DFT results

When Cu2Se3 [C2/c] is calculated with HSE, the mean atomic volume is 21.8 Å3/atom.
We ran r²SCAN on Pd15Sb [P4/mmm] and found that its mean atomic volume is 15.2 Å3/atom.
We ran r2SCAN+rVV10 on TaWMo [Fmm2] and found that its mean atomic volume is 16.3 Å3/atom.
We ran HSE on InAlN2 [Pmc21] and found that its mean atomic volume is 12.7 Å3/atom.